Computed values

- the first transition state in the aqueous cleavage of the Si-O bond of Si(OH)2F-OSi(OH)3 (a cluster model of SiO2) by HF with acetic acid, 3 further explicit waters, etchant at 1 mol/L, its parts already together, associative path; at this point: Si-F forms: ωB97M-V/SMD//B3LYP-D4 Wiberg bond index of the Si–O bond to the leaving group 0.69, IAO partial charge of the central Si 1.97 e, q$_{IAO}$(leaving O) -1.02 e, Wiberg bond index of the forming Si–F bond 0.20